Calculated properties

C3 Ga1 Ti2 Zr2 (P6_3/mmc, no. 194) by DFT (r2SCAN) => mean Bader charge on zirconium atoms 1.92 e, mean Bader charge on titanium atoms 1.58 e, mean Bader charge on gallium atoms -0.94 e, mean Bader charge on carbon atoms -2.02 e
Ba3 O2 (I4_1md, no. 109) by r²SCAN+rVV10 => mean Bader charge on oxygen atoms -1.47 e
CaNpZrO6 (P-31c) by r²SCAN+U => mean Bader charge on calcium atoms 1.68 e, mean Bader charge on neptunium atoms 2.81 e, mean Bader charge on zirconium atoms 2.64 e, mean Bader charge on oxygen atoms -1.19 e
YVS3 (Pnma) by DFT (r2SCAN) => mean Bader charge on yttrium atoms 2.04 e, mean Bader charge on vanadium atoms 1.54 e, mean Bader charge on sulfur atoms -1.19 e